Computed values

Compound  Space group  System  Method  Remark  Result
In4Ga2P5As  No. 8  P-site S (site 2 of 5), substituted fraction x = 1/15  DFT (r2SCAN)  doubtful  substitutional energy 0.3 eV
MgTiIrGa(110) slab  No. 216  slab thickness = 6.6 Å  DFT (LDA)  doubtful: it includes the strain energy of another functional's geometry  surface energy per unit area 2.0 J/m²
CoPt2Cu(110) slab  No. 123  slab thickness = 5.7 Å  HLE17  -  work function Φ 5.5 eV
NpO2F2 (neptunyl fluoride)  No. 166  -  HSE06+D3(BJ)  doubtful  directionally averaged hole effective mass (harmonic mean) 7.365 m₀
Zr2Ni2Sb  -  (100)-oriented film, film thickness ~10 Å, plane indexed on the ordered lattice  DFT (r2SCAN)  -  density of states within about 0.2 eV of the Fermi energy 0.643 states/eV per atom
Hf4Zr4C4N  No. 12  -  hybrid DFT (HSE06)  -  calculated Eg 0.0 eV
FrLi2As  -  (010)-oriented film, approximately 14 Å thick, indexed in the ordered unit cell, with Ag on the outermost Li sites  hybrid DFT (HSE06)  -  calculated Eg 1.0 eV
RbCdBiBr5Cl  No. 1  -  DFT (r2SCAN)  doubtful  CBM effective mass 1.09 m₀
AgCrP2S6 (silver chromium thiophosphate)  No. 13  nanosheet, thickness of 2 layers  DFT (LDA)  not the ground state  maximum site-projected spin moment 3.193 μB
orthorhombic PtSi  Pnma  -  DFT-PBEsol  -  density of states within about 0.4 eV of the Fermi energy 0.245 states/eV per atom
ScNb2B4(100) slab  No. 71  slab thickness = 7.8 Å  PET-OMAD-S (machine-learned potential)  -  surface energy per unit area 3.4 J/m²
IrIn5(100) slab  No. 140  slab thickness = 7.1 Å  BEEF-vdW  -  density of states within about 0.2 eV of the Fermi energy 0.487 states/eV per atom
AuGa(110) slab  No. 62  slab thickness = 9.3 Å  PET-MAD-S 1.6 (machine-learned potential)  -  surface energy per unit area 0.8 J/m²
SrPt2Cd4  P42/mnm  Pd substituting for Pt, 1 in 8  r2SCAN+rVV10  -  density of states within about 0.4 eV of the Fermi energy 0.352 states/eV per atom
CaCrF5  No. 15  Ca-site Y, substituted fraction x = 1/4  DFT (r2SCAN)  -  a-axis lattice constant 8.993 Å; unit cell dimension b 6.437 Å; lattice constant c 7.659 Å; average distance from the impurity site to the 7 nearest atoms 2.245 Å; change in average atomic volume 1.592 %
LaPdAs(11-20) slab  No. 194  slab thickness = 6.5 Å  DFT-PBEsol  -  density of states within about 0.2 eV of the Fermi energy 0.226 states/eV per atom